First-principles data

Formula; Case; Functional; Total carbon spin population [electrons]; Total copper spin population [electrons]; Total silicon spin population [electrons]
3C-carborundum; Cu(Si), 3C phase, defect charge -1, total spin 1, near-C3v symmetry; r²SCAN on HSE06 geometries; 1.32; 0.57; 0.11